First-principles data

* Hf<sub>4</sub>AlSnC<sub>2</sub> in P-6m2, #187: r2SCAN temperature coefficient of resistivity at 300 K 0.39 % per K, electrical resistivity at 77 K 2.5 micro-ohm cm, 8 nm wire resistivity at 300 K along the best of three axes 27 micro-ohm cm, 300 K current-weighted mean free path of conduction electrons 11 nm, τ<sub>Drude</sub> (300 K) 16 fs, electronic thermal conductivity from the Wiedemann–Franz law at 300 K 42 W/mK
* rocksalt zirconium mononitride: r2SCAN temperature coefficient of resistivity at 300 K 0.42 % per K, electrical resistivity at 77 K 1.4 micro-ohm cm, 8 nm wire resistivity at 300 K along the best of three axes 21 micro-ohm cm, 300 K current-weighted mean free path of conduction electrons 4.8 nm, τ<sub>Drude</sub> (300 K) 4.3 fs, electronic thermal conductivity from the Wiedemann–Franz law at 300 K 51 W/mK
* Bi<sub>2</sub>InSe<sub>4</sub> in R-3m, #166: PBEsol with spin–orbit coupling temperature coefficient of resistivity at 300 K 0.34 % per K, electrical resistivity at 77 K 61 micro-ohm cm, 8 nm wire resistivity at 300 K along the best of three axes 270 micro-ohm cm, 300 K current-weighted mean free path of conduction electrons 0.77 nm, τ<sub>Drude</sub> (300 K) 1.6 fs, electronic thermal conductivity from the Wiedemann–Franz law at 300 K 2.7 W/mK
* PrPdIn in P-62m, #189: r2SCAN temperature coefficient of resistivity at 300 K 0.34 % per K, electrical resistivity at 77 K 16 micro-ohm cm, 8 nm wire resistivity at 300 K along the best of three axes 57 micro-ohm cm, 300 K current-weighted mean free path of conduction electrons 3.0 nm, τ<sub>Drude</sub> (300 K) 5.3 fs, electronic thermal conductivity from the Wiedemann–Franz law at 300 K 9.7 W/mK
* Nb<sub>5</sub>B<sub>6</sub> in Cmmm, #65: r2SCAN temperature coefficient of resistivity at 300 K 0.46 % per K, electrical resistivity at 77 K 0.81 micro-ohm cm, 8 nm wire resistivity at 300 K along the best of three axes 24 micro-ohm cm, 300 K current-weighted mean free path of conduction electrons 11 nm, τ<sub>Drude</sub> (300 K) 15 fs, electronic thermal conductivity from the Wiedemann–Franz law at 300 K 59 W/mK
* BaNiZn<sub>2</sub> in Cmcm, #63: r2SCAN temperature coefficient of resistivity at 300 K 0.35 % per K, electrical resistivity at 77 K 5.9 micro-ohm cm, 8 nm wire resistivity at 300 K along the best of three axes 30 micro-ohm cm, 300 K current-weighted mean free path of conduction electrons 5.7 nm, τ<sub>Drude</sub> (300 K) 9.6 fs, electronic thermal conductivity from the Wiedemann–Franz law at 300 K 25 W/mK
* marcasite-type ruthenium dinitride: r2SCAN temperature coefficient of resistivity at 300 K 0.47 % per K, electrical resistivity at 77 K 2.6 micro-ohm cm, 8 nm wire resistivity at 300 K along the best of three axes 34 micro-ohm cm, 300 K current-weighted mean free path of conduction electrons 5.5 nm, τ<sub>Drude</sub> (300 K) 9.5 fs, electronic thermal conductivity from the Wiedemann–Franz law at 300 K 23 W/mK
* antiperovskite La<sub>3</sub>PbC: PBEsol with spin–orbit coupling temperature coefficient of resistivity at 300 K 0.36 % per K, electrical resistivity at 77 K 21 micro-ohm cm, 8 nm wire resistivity at 300 K along the best of three axes 140 micro-ohm cm, 300 K current-weighted mean free path of conduction electrons 2.5 nm, τ<sub>Drude</sub> (300 K) 5.3 fs, electronic thermal conductivity from the Wiedemann–Franz law at 300 K 6.2 W/mK